According to rev-vdW-DF2, the surface reaction Ir(CF3C(O)CC(CF3)O)_ads → Ir_ads + CF3C(O)CC(CF3)O_ads on Ir(111) has a length of the breaking Ir-O bond in the transition state of 2.61 angstrom, an imaginary frequency of the transition state (magnitude, rigid slab) of 145 cm^-1, a net adsorbate charge at the transition state from Bader analysis of -0.73 e and a ZPVE correction to the forward barrier height of -0.01 eV.